First-principles data

## GaIn₃ScN₅ (Imm2, no. 44)
r2SCAN results
mean electron mass: 0.13 m_e

## ZnTa2O6 (C2/m)
PBEsol+U results
mean electron mass: 0.88 m_e

## Rh₃CoTe₄Br₄ (R3m, no. 160)
rVV10 results
remark: doubtful: two programs disagree under rVV10
mean electron mass: 0.72 m_e

## Mo₂SSe₂Te (Cm, no. 8)
LDA results
remark: doubtful
mean electron mass: 0.58 m_e

## CdZnAg₄Si₂S₄Se₄ (P1, no. 1)
HSE06 results
mean electron mass: 0.19 m_e

## Al₄AsPSb₂ (C2, no. 5)
PBEsol results
remark: doubtful
mean electron mass: 0.31 m_e

## ordered Zn₀.₆₂₅Cd₀.₃₇₅Te (P1, no. 1)
PBEsol results
mean electron mass: 0.12 m_e

## Hf₂CN₄ (P3̄m1, no. 164)
HSE06 results
mean electron mass: 0.89 m_e

## NbTaTl₂O₂Br₈ (P1, no. 1)
rev-vdW-DF2 results
remark: doubtful
mean electron mass: 0.87 m_e

## Sr₅BaO₆ (C2/m, no. 12)
r2SCAN results
remark: doubtful
mean electron mass: 0.51 m_e

## AsSeCl (P6₃mc, no. 186)
HSE06+D3(BJ) results
mean electron mass: 0.29 m_e

## Ca₃Al₂O₆ (C3A) (I4/mmm, no. 139)
r2SCAN results
mean electron mass: 0.61 m_e

## Ca8BiAs3O2 (Amm2)
SCAN results
mean electron mass: 0.28 m_e

## ZnBeGe₂As₄ (I4̄, no. 82)
GAM results
mean electron mass: 0.04 m_e

## InGeS₃ (C2/m, no. 12)
r2SCAN+D3(BJ)-ATM results
mean electron mass: 0.31 m_e

## Cd₂RbCsP₂ (P3̄m1, no. 164)
mBEEF results
mean electron mass: 0.09 m_e